Computed values

carborundum (SiC) in P3m1, $\mathrm{Rh_{Si}}$ defect (site 5 of 5), 1 in every 20 substituted / TM (remark: doubtful) / net spin moment of the cell 0.499 μB / largest spin moment on one atom 0.200 μB
scandium oxide Sc$_{6}$O$_{5}$ in C2/m, $\mathrm{F_{O}}$ defect (site 3 of 3), 1 in every 15 substituted / BLYP / density of states within about 0.4 eV of the Fermi level 0.502 states/eV per atom
Fr5HF4 in I4/m, (001) surface, 12.3 Å film / HSE06 / distance between the film's outermost nuclei 9.520 Å / shortest distance between two atoms 2.977 Å
CaNiPN, (100)-cut slab, slab thickness of about 7 Å, indexed in the ordered cell, Ca atoms nearest the surface replaced with Ba / PBEsol / density of states within about 0.2 eV of the Fermi level 0.396 states/eV per atom
magnesium antimonide Mg$_{5}$Sb in Cmmm, $\mathrm{Sn_{Mg}}$ defect (site 2 of 3), 1 in every 30 substituted / MACE-MPA-0 (machine-learned potential) / substitution energy -0.25 eV
strontium gold aluminum germanide Sr$_{2}$Au$_{4}$Al$_{3}$Ge in P$\bar{4}$m2, $\mathrm{V_{Al}}^{0}$ defect (4-fold site), relative to the pure elements, supercell of 40 atoms / r²SCAN / defect formation energy 0.46 eV
full-Heusler FeCo$_{2}$Ga, $\mathrm{Hf_{Ga}}$ defect, 12.5% Hf doping / r²SCAN / density of states within about 0.4 eV of the Fermi level 0.427 states/eV per atom / spin polarisation near the Fermi level -13.01 % / net spin moment of the cell 41.56 μB / largest spin moment on one atom 3.022 μB
CsKSeF6 in P312, neutral Li interstitial, 27-atom cell / r²SCAN+D3(BJ) / net spin moment of the cell 1 μB / largest spin moment on one atom 0.141 μB